CeNiAs (P6_3/mmc)
functional: DFT-PBEsol
calculated electronic band gap: 0.00 eV

RbNa5P2 (P3m1)
functional: DFT-HSE06
calculated electronic band gap: 0.61 eV

Ni3Pd (Fmmm)
functional: DFT-r2SCAN
calculated electronic band gap: 0.00 eV

Rb4Sr4AsPBi2 (I4mm), in the Cs4Sr4AsPBi2 lattice
functional: GW (G0W0 from HSE06)
calculated electronic band gap: 1.21 eV